{"formula": "clean Rh(111) surface", "case": "surface Rh atom (bonded to 9 Rh, and to In of the adsorbate; level with the adsorbate-free surface's top heavy atom; one of 3 alike) beside the adsorbed product of the step InMe3 → InMe2* + Me*, adsorption density 1.01 nm⁻²", "xc": "PBEsol ΔSCF on r²SCAN+rVV10 geometries", "remark": "its lab check passed, but had no case like this; the product may have lower forms", "Fermi-referenced Rh 3d5/2 XPS binding energy calibrated to a single measured peak [eV]": 306.79, "ΔBE(Rh 3d5/2) vs. the substrate peak [eV]": -0.43}